Calculated properties

[r²SCAN + spin-orbit coupling] WMg2CaN4 [Pmn2_1], n-type conduction: highest power factor over relaxation time (300 K) = 15 ×10¹⁰ W/(m K² s), highest power factor over relaxation time (600 K) = 31 ×10¹⁰ W/(m K² s), highest power factor over relaxation time (900 K) = 37 ×10¹⁰ W/(m K² s)
[r²SCAN+U] V3O2F5 [Immm], temperature: 300 K: frequency below which heat is carried (50%) = 49 cm-1, frequency below which heat is carried (90%) = 164 cm-1
[r²SCAN + spin-orbit coupling] MgCu2Se2 [R-3m], n-type conduction (remark: The undoped crystal's own electrons and holes change the coefficient by 10 μV/K or more up to 10¹⁸ per cm³ at 900 K, and the second set's often at heavier doping and lower temperature too. Those values hang on the gap, and on giving electrons and holes the same relaxation time. r2SCAN usually makes a gap too narrow. HSE06 gives these bands a gap of 1.27 eV): Seebeck coefficient at 600 K (doping 1e+18 per cm³) = -295 μV/K, Seebeck coefficient at 600 K (doping 1e+19 per cm³) = -127 μV/K
[r²SCAN] Al4CdAs4Se [R3m]: refractive indices for light polarised (across c) = 2.800, refractive indices for light polarised (along c) = 2.850
[r²SCAN] Ag3NSeO3 [R3c]: volume = 14.9 Å³/atom
[r²SCAN+rVV10] ordered BaTe0.2S0.8 [C2/m] (remark: without LO-TO splitting): top optical phonon = 215 cm-1
[r²SCAN] AlPtMnTi [F-43m]: mean on site force constant (Ti) = 215 N/m, mean on site force constant (Mn) = 186 N/m, mean on site force constant (Pt) = 234 N/m, mean on site force constant (Al) = 161 N/m
[HSE06 + spin-orbit coupling] Ti2HfN4 [Cmcm]: undoped Seebeck coefficient (a, 300 K) = -64 μV/K, undoped Seebeck coefficient (a, 600 K) = -88 μV/K, undoped Seebeck coefficient (a, 900 K) = -93 μV/K, undoped Seebeck coefficient (b, 300 K) = -13 μV/K, undoped Seebeck coefficient (b, 600 K) = -19 μV/K, undoped Seebeck coefficient (b, 900 K) = -18 μV/K
[r²SCAN] CrAg6SiO8 [I4_1/amd] (remark: without LO-TO splitting): top optical phonon = 926 cm-1
[HSE06 + spin-orbit coupling] beta-Ga2O3 [C2/m], holes: highest power factor over relaxation time (300 K) = 23 ×10¹⁰ W/(m K² s), highest power factor over relaxation time (600 K) = 32 ×10¹⁰ W/(m K² s), highest power factor over relaxation time (900 K) = 36 ×10¹⁰ W/(m K² s)
[HSE06 + spin-orbit coupling] Cs2Te [Pnma], mobile holes (h⁺): Seebeck coefficient at 900 K (doping 1e+18 per cm³) = 753 μV/K, Seebeck coefficient at 900 K (doping 1e+19 per cm³) = 555 μV/K, Seebeck coefficient at 900 K (doping 1e+20 per cm³) = 358 μV/K, Seebeck coefficient at 900 K (doping 1e+21 per cm³) = 168 μV/K
[r²SCAN+rVV10 and r²SCAN] BaAsSe2 [C2] (remark: signs depend on the cell's orientation): piezoelectric stress coefficient (e14) = 0.03 C/m², piezoelectric stress coefficient (e16) = -0.13 C/m², piezoelectric stress coefficient (e21) = 0.01 C/m², piezoelectric stress coefficient (e22) = -0.07 C/m², piezoelectric stress coefficient (e23) = -0.15 C/m², piezoelectric stress coefficient (e25) = 0.09 C/m²
[r²SCAN] Ca8P5Cl [I-4]: rms displacement at 298 K (Ca, c) = 0.101 Å, rms displacement at 298 K (Ca, perpendicular to c) = 0.103 Å, rms displacement at 298 K (P, c) = 0.092 Å, rms displacement at 298 K (P, perpendicular to c) = 0.096 Å, rms displacement at 298 K (Cl, c) = 0.176 Å, rms displacement at 298 K (Cl, perpendicular to c) = 0.118 Å
[HSE06 + spin-orbit coupling] Bi2Ge3O9 [P6_3/m], n-type conduction: Seebeck coefficient at 600 K (doping 1e+18 per cm³) = -651 μV/K, Seebeck coefficient at 600 K (doping 1e+19 per cm³) = -453 μV/K, Seebeck coefficient at 600 K (doping 1e+20 per cm³) = -264 μV/K, Seebeck coefficient at 600 K (doping 1e+21 per cm³) = -101 μV/K
[r²SCAN+U] HfMnSr2O6 [C2/m], temperature: 300 K: frequency below which heat is carried in 100 nm grains (50%) = 149 cm-1, frequency below which heat is carried in 100 nm grains (90%) = 386 cm-1
[r²SCAN] trigonal K2GeF6: highest phonon frequency = 646 cm-1, highest longitudinal phonon frequency at gamma = 646 cm-1, mean phonon frequency = 271 cm-1, Debye temperature of the mean phonon frequency = 520 K, widest phonon gap = 86 cm-1, zero point energy = 50.4 meV/atom
[r²SCAN] BaAg2SnS4 [I222]: largest longitudinal e = 0.04 C/m², largest longitudinal d = 1.3 pC/N, largest shear d = 6.6 pC/N, size of hydrostatic d = 0.0 pC/N, largest longitudinal g = 11.9 mV m/N, largest thickness coupling k2 = 0.0 %
[r²SCAN + spin-orbit coupling] CuAg2AsSe4 [I-4], mobile holes (h⁺) (remark: The undoped crystal's own electrons and holes change the coefficient by 10 μV/K or more up to 10¹⁹ per cm³ at 300 K, up to 10²⁰ at 600 K and up to 10²⁰ at 900 K, and the second set's often at heavier doping and lower temperature too. Those values, of which some even have their sign reversed, hang on the gap, and on giving electrons and holes the same relaxation time. r2SCAN can close a real gap. HSE06 gives these bands a gap of 0.41 eV): Seebeck coefficient at 900 K (doping 1e+18 per cm³) = 1 μV/K, Seebeck coefficient at 900 K (doping 1e+19 per cm³) = 12 μV/K, Seebeck coefficient at 900 K (doping 1e+20 per cm³) = 110 μV/K, Seebeck coefficient at 900 K (doping 1e+21 per cm³) = 142 μV/K
[r²SCAN] TaLiSiO5 [C2/c]: cohesive energy with spin-orbit coupling = 6.47 eV/atom
[r²SCAN] ZnPt3Ca2 [R-3m]: phonon energy below which half of the resistivity at 77 K lies = 10 meV
[r²SCAN+rVV10] Sn3Te4 [R-3m]: rms displacement along one axis at 0 K (Sn) = 0.045 Å, rms displacement along one axis at 0 K (Te) = 0.043 Å
[r²SCAN+rVV10] Ga2MgTeSe3 [P1], temperature: 600 K: median free path (heat carriers) = 40 nm, median speed (heat carriers) = 2.0 km/s, median lifetime (heat carriers) = 17 ps
[r²SCAN] La3BeVS7 [P63], at 600 K: lattice thermal conductivity (a) = 0.77 W/(m K), lattice thermal conductivity (b) = 0.77 W/(m K), lattice thermal conductivity (c) = 1.4 W/(m K)
[r²SCAN] CuAs2O6 [C2/m], temperature: 300 K: lattice thermal conductivity within one 100 nm grain (a) = 12 W/(m K), lattice thermal conductivity within one 100 nm grain (b) = 12 W/(m K), lattice thermal conductivity within one 100 nm grain (c) = 5.6 W/(m K)